Calculated properties

Q: What does LAK on r2SCAN geometries give for a Ga atom (bonded to 5 O; 3.25 Å from the defect) at interstitial H (charge +1; as a hydroxyl; nearest metals Zn at 2.5 Å, Ga at 2.6 Å, In at 2.6 Å, Ga at 2.8 Å and Ga at 2.8 Å) in amorphous indium gallium zinc oxide with an atomic ratio of In:Ga:Zn = 1:4:1 (remark: such values missed their lab check; a learned potential made the glass; includes a lasting rearrangement of the glass)?
A: The C_Q(⁷¹Ga) is -37.6 MHz.

Q: What does LAK on r2SCAN geometries give for a Ga atom (bonded to 5 O; 2.01 Å from the defect) at an O vacancy (charge +2; the missing O was bonded to 2 In and 1 Ga; nearest metals Ga at 2.0 Å, In at 2.3 Å, In at 2.5 Å, Ga at 2.7 Å and In at 3.0 Å) in a-In-Ga-O (cation ratio In:Ga = 2:1) (remark: such values missed their lab check; a learned potential made the glass)?
A: The C_Q(⁷¹Ga) is 17.1 MHz.

Task: estimate the HSE06 on r2SCAN geometries result for a Ga atom (bonded to 4 O; 3.80 Å from the defect) at an O vacancy with one H 2.0 Å away (charge -1; as H on metal; the missing O was bonded to 1 In and 2 Ga; the metals nearest to the vacant site are In at 1.5 Å, Ga at 2.0 Å, Ga at 2.6 Å, Zn at 3.3 Å and Ga at 3.4 Å) in amorphous indium gallium zinc oxide with an atomic ratio of In:Ga:Zn = 2:3:1 (remark: such values missed their lab check; a learned potential made the glass; it may ionize in a larger cell; metals trap two of the electrons, and in HSE06 such forms are almost never as stable as charge +1).
Answer: C_Q(⁷¹Ga) 29.1 MHz

Q: What does DFT-r2SCAN give for a Ga atom (bonded to 4 O and 1 H; to 5 O without the defect; 1.83 Å from the defect) at an O vacancy holding one H (charge +1; as H on metal; the missing O was bonded to 3 Ga; nearest metals Ga at 1.8 Å, Ga at 1.9 Å, Ga at 2.9 Å, Ga at 3.5 Å and Zn at 3.5 Å) in a-Ga-Zn-O (cation ratio Ga:Zn = 2:1) (remark: such values missed their lab check; a learned potential made the glass)?
A: The C_Q(⁷¹Ga) is 30.3 MHz and the asymmetry parameter of the nuclear quadrupole interaction is 0.78.

Q: What does DFT-r2SCAN give for a Ga atom (bonded to 4 O; to 5 O without the defect; 3.98 Å from the defect) at an O vacancy with one H 3.0 Å away (charge +1; as H on metal; the missing O was bonded to 2 In and 2 Ga; the metals nearest to the vacant site are In at 2.2 Å, Ga at 2.4 Å, Ga at 2.4 Å, In at 2.8 Å and Ga at 3.4 Å) in a-In-Ga-O (cation ratio In:Ga = 1:1) (remark: such values missed their lab check; a learned potential made the glass)?
A: The C_Q(⁷¹Ga) is -23.6 MHz and the asymmetry parameter of the nuclear quadrupole interaction is 0.40.

Q: What does DFT-r2SCAN give for a Ga atom (neighbours O at 1.85, 1.87 and 1.87 Å; H at 1.60 Å; nearest metal Ga at 3.08 Å; 1.6 Å from the defect) at an O vacancy holding two H (charge 0; as two H on metals; the missing O was bonded to 3 Ga; nearest metals Ga at 1.7 Å, Ga at 2.1 Å, Ga at 2.9 Å, Ga at 3.2 Å and Ga at 3.5 Å) in amorphous Ga2O3 (remark: such values missed their lab check; a learned potential made the glass; the sign means little, as η is near 1)?
A: The C_Q(⁷¹Ga) is 12.4 MHz and the asymmetry parameter of the nuclear quadrupole interaction is 0.97.

Q: What does LAK on r2SCAN geometries give for a Ga atom (bonded to 4 O at 1.81 to 1.97 Å) in a-Ga-Zn-O (cation ratio Ga:Zn = 1:1) (defect-free quenched configuration #8) (remark: such values missed their lab check; a learned potential made the glass)?
A: The C_Q(⁷¹Ga) is -20.4 MHz.

Q: What does r2SCAN with semicore states give for a Ga atom (bonded to 5 O at 1.86 to 2.00 Å) in a-In-Ga-O (cation ratio In:Ga = 3:1) (defect-free quenched configuration #6) (remark: such values missed their lab check; a learned potential made the glass; the sign means little, as η is near 1)?
A: The C_Q(⁷¹Ga) is 22.8 MHz.

Task: estimate the LAK on r2SCAN geometries result for a Ga atom (bonded to 4 O at 1.81 to 1.91 Å) in amorphous indium gallium zinc oxide with an atomic ratio of In:Ga:Zn = 3:2:1 (defect-free quenched configuration #8) (remark: such values missed their lab check; a learned potential made the glass).
Answer: C_Q(⁷¹Ga) 21.6 MHz

Q: What does DFT-r2SCAN give for a Ga atom (bonded to 5 O; to 4 O without the defect; 3.73 Å from the defect) at interstitial H (charge +1; as a hydroxyl; nearest metals Ga at 2.3 Å, Ga at 2.6 Å, Ga at 2.8 Å, Ga at 2.8 Å and Ga at 2.8 Å) in a-In-Ga-O (cation ratio In:Ga = 1:5) (remark: such values missed their lab check; a learned potential made the glass; the sign means little, as η is near 1)?
A: The C_Q(⁷¹Ga) is -15.6 MHz and the asymmetry parameter of the nuclear quadrupole interaction is 0.92.

Q: What does LAK on r2SCAN geometries give for a Ga atom (bonded to 5 O at 1.87 to 2.03 Å) in a-Ga-Zn-O (cation ratio Ga:Zn = 5:1) (defect-free quenched configuration #4) (remark: such values missed their lab check; a learned potential made the glass)?
A: The C_Q(⁷¹Ga) is -21.3 MHz.

Task: estimate the HSE06 on r2SCAN geometries result for a Ga atom (bonded to 4 O; 3.87 Å from the defect) at an O vacancy with one H 2.5 Å away (charge -1; as H on metal; the missing O was bonded to 1 Ga and 2 Zn; the metals nearest to the vacant site are Zn at 1.3 Å, Ga at 1.7 Å, Ga at 2.8 Å, Zn at 2.9 Å and Zn at 3.4 Å) in amorphous indium gallium zinc oxide with an atomic ratio of In:Ga:Zn = 1:3:6 (remark: such values missed their lab check; a learned potential made the glass; metals trap two of the electrons, and in HSE06 such forms are almost never as stable as charge +1; the sign means little, as η is near 1).
Answer: C_Q(⁷¹Ga) -17.6 MHz

Task: estimate the HSE06 on r2SCAN geometries result for a Ga atom (bonded to 5 O; 3.64 Å from the defect) at interstitial H (charge -1; as H on metal; nearest metals Zn at 1.6 Å, In at 1.9 Å, Ga at 3.4 Å, Zn at 3.5 Å and Zn at 3.5 Å) in amorphous indium gallium zinc oxide with an atomic ratio of In:Ga:Zn = 2:1:2 (remark: such values missed their lab check; a learned potential made the glass; usually not the lowest form at this charge).
Answer: C_Q(⁷¹Ga) -24.4 MHz

Task: estimate the LAK on r2SCAN geometries result for a Ga atom (bonded to 4 O at 1.84 to 1.88 Å) (the lower in coupling of 2 such) in a-In-Ga-O (cation ratio In:Ga = 1:2) (defect-free quenched configuration #8) (remark: such values missed their lab check; a learned potential made the glass).
Answer: C_Q(⁷¹Ga) -8.4 MHz

Task: estimate the LAK on r2SCAN geometries result for a Ga atom (bonded to 4 O; 3.66 Å from the defect) at an O vacancy with one H 2.4 Å away (charge -1; as H on metal; the missing O was bonded to 3 In and 1 Ga; the metals nearest to the vacant site are Ga at 1.4 Å, In at 1.9 Å, In at 2.1 Å, In at 2.5 Å and Ga at 3.4 Å) in InGaZnO<sub>4</sub> in the amorphous state (remark: such values missed their lab check; a learned potential made the glass; it may ionize in a larger cell; metals trap two of the electrons, and in HSE06 such forms are almost never as stable as charge +1).
Answer: C_Q(⁷¹Ga) 22.3 MHz

Q: What does LAK on r2SCAN geometries give for a Ga atom (bonded to 3 O and 1 H; to 4 O without the defect; 1.74 Å from the defect) at an O vacancy holding one H (charge +1; as H on metal; the missing O was bonded to 2 Ga and 1 Zn; nearest metals Ga at 1.9 Å, Ga at 2.0 Å, Zn at 2.6 Å, Zn at 3.0 Å and Zn at 3.4 Å) in a-Ga-Zn-O (cation ratio Ga:Zn = 1:5) (remark: such values missed their lab check; a learned potential made the glass)?
A: The C_Q(⁷¹Ga) is 22.2 MHz.

Q: What does HSE06 on r2SCAN geometries give for a Ga atom (neighbours O at 1.84, 1.85 and 1.92 Å; H at 1.55 Å; nearest metal Ga at 2.99 Å; 1.55 Å from the defect) at an O vacancy holding one H (charge -1; as H on metal; the missing O was bonded to 1 In, 1 Ga and 1 Zn; nearest metals Ga at 1.7 Å, In at 2.2 Å, Zn at 2.4 Å, Zn at 3.1 Å and Zn at 3.2 Å) in amorphous indium gallium zinc oxide with an atomic ratio of In:Ga:Zn = 1:1:2 (remark: such values missed their lab check; a learned potential made the glass; it may ionize in a larger cell; metals trap two of the electrons, and in HSE06 such forms are almost never as stable as charge +1; the sign means little, as η is near 1)?
A: The C_Q(⁷¹Ga) is -21.0 MHz and the asymmetry parameter of the nuclear quadrupole interaction is 0.94.

Q: What does LAK on r2SCAN geometries give for a Ga atom (neighbours O at 1.83, 1.85, 1.86 and 2.01 Å; nearest metal Zn at 3.15 Å; 3.86 Å from the defect) at an O vacancy (charge +2; the missing O was bonded to 1 Ga and 2 Zn; nearest metals Ga at 1.9 Å, Zn at 2.6 Å, Zn at 3.0 Å, Ga at 3.0 Å and Zn at 3.6 Å) in amorphous Ga-Zn oxide (Ga:Zn = 1:2) (remark: such values missed their lab check; a learned potential made the glass)?
A: The C_Q(⁷¹Ga) is 25.1 MHz and the asymmetry parameter of the nuclear quadrupole interaction is 0.31.

Task: estimate the HSE06 on r2SCAN geometries result for a Ga atom (neighbours O at 1.84, 1.85 and 1.91 Å; H at 1.64 Å; nearest metal Zn at 2.71 Å; 1.64 Å from the defect) at an O vacancy holding one H (charge +1; as H on metal; the missing O was bonded to 2 In and 1 Ga; nearest metals Ga at 1.9 Å, In at 2.3 Å, In at 2.3 Å, Zn at 3.0 Å and In at 3.7 Å) in amorphous indium gallium zinc oxide with an atomic ratio of In:Ga:Zn = 1:2:1 (remark: such values missed their lab check; a learned potential made the glass).
Answer: C_Q(⁷¹Ga) 16.1 MHz and asymmetry parameter of the nuclear quadrupole interaction 0.56

Q: What does DFT-r2SCAN give for a Ga atom (with a share of the trapped electrons; neighbours O at 1.84, 1.85 and 1.90 Å; nearest metal Ga at 2.66 Å; 1.54 Å from the defect) at an O vacancy (charge 0; the missing O was bonded to 2 Ga and 1 Zn; nearest metals Ga at 1.5 Å, Ga at 1.6 Å, Zn at 1.9 Å, Ga at 3.5 Å and Zn at 3.5 Å) in amorphous indium gallium zinc oxide with an atomic ratio of In:Ga:Zn = 1:3:2 (remark: such values missed their lab check; a learned potential made the glass)?
A: The C_Q(⁷¹Ga) is 8.0 MHz and the asymmetry parameter of the nuclear quadrupole interaction is 0.54.

Q: What does DFT-r2SCAN give for a Ga atom (bonded to 4 O; 2.53 Å from the defect) at an O vacancy holding two H (charge 0; as two H on metals; the missing O was bonded to 1 Ga and 3 Zn; nearest metals Zn at 1.9 Å, Zn at 2.0 Å, Zn at 2.5 Å, Ga at 3.2 Å and Zn at 3.3 Å) in amorphous indium gallium zinc oxide with an atomic ratio of In:Ga:Zn = 2:1:3 (remark: such values missed their lab check; a learned potential made the glass; the sign means little, as η is near 1)?
A: The C_Q(⁷¹Ga) is 22.6 MHz and the asymmetry parameter of the nuclear quadrupole interaction is 0.98.